DFT results

With ωB97M-V//ωB97X-D3(BJ), we obtain for anion dissociation (RuOF4⁻ → RuF4⁻ + O, gas phase) (remark: not checked against measurements; unsure, as CCSD(T) disagrees; a ground state's spin is unsure) a fragmentation energy at 0 K of 3.15 eV.

With ωB97M-V/SMD//B3LYP-D4, we obtain for the aqueous cleavage of the Si-B bond of Si(OH)3-BH3⁻ (a cluster model of boron-doped silicon) by HF (3 further explicit waters, etchant at 1 mol/L, direct path with no adduct) (remark: this method missed its lab check; the change with temperature is unreliable) a Gibbs free energy of activation ΔG‡ at 80 °C for the greatest climb from the reactants or any previously reached minimum of 88.2 kJ mol⁻¹ and a log10 of the per-bond transition state theory rate in s⁻¹ at 80 °C in 1 M etchant of -0.2.